First-principles data

Zn2Ga2O5 [R3m], +3% biaxial strain in the (10-10) plane, other dimensions held by r2SCAN => mean in-plane stress, positive in tension 10.43 GPa
Zn<sub>3</sub>Se<sub>2</sub>Te [No. 156] by PET-OMat-S (machine-learned potential) => lowest optical phonon at the zone centre (negative if imaginary) 39.45 cm⁻¹
LaRu<sub>2</sub>GeAs [No. 107] by r2SCAN => resistivity times mean free path, ρλ (along c) 10.06 10⁻¹⁶ Ω m²
TiNiAl<sub>2</sub> [No. 63] by BEEF-vdW => formation energy -0.50 eV/atom
Cd2HgZnTe4 [Cm] by PBEsol => hole mass (harmonic mean over directions) 0.081 m_e, shear modulus (Hill average) 15.93 GPa, Young's modulus (Hill average) 42.58 GPa, Poisson's ratio (Hill average) 0.336, longitudinal speed of sound in a polycrystal 3.181 km/s
AgRh3Cu6 [Pm] by PBEsol => density of states within about 0.4 eV of the Fermi level 0.763 states/eV per atom, highest zone-centre vibration of the computed cell 284.9 cm⁻¹, energy of mixing from Rh2Cu3 and Ag2Cu3 in the R-3m structure 55.55 meV/atom
MgCd<sub>2</sub>ZnSe<sub>4</sub> [No. 156] by OFR2 (remark: doubtful: it includes the strain energy of another functional's geometry) => formation energy -0.83 eV/atom
CsIrTe<sub>2</sub> [No. 166], +1.5% [0001] uniaxial strain by r2SCAN => volume 31.3 Å³/atom
YC [R-3m] by r2SCAN => volume 16.7 Å³/atom
NbCoCu<sub>4</sub> [No. 216] by HSE06 => computed band gap 0.00 eV
Gd<sub>2</sub>ScInO [No. 123] by PBEsol (remark: not the ground state) => elastic constant C33 158.8 GPa, elastic constant C44 61.07 GPa, largest spin moment on one atom 6.832 μB, Poisson's ratio (Hill average) 0.260, longitudinal speed of sound in a polycrystal 4.413 km/s, transverse speed of sound in a polycrystal 2.513 km/s
BaZrO<sub>3</sub> (barium zirconate) [No. 140], +3% shear deformation between [110] and [001] by r2SCAN+D3(BJ)-ATM => lowest optical phonon at the zone centre (negative if imaginary) 30.60 cm⁻¹, mean electronic relative permittivity 4.491, long-wavelength refractive index (mean over directions) 2.119 [observed: unstrained BaZrO3 (Pm-3m): electronic permittivity 4]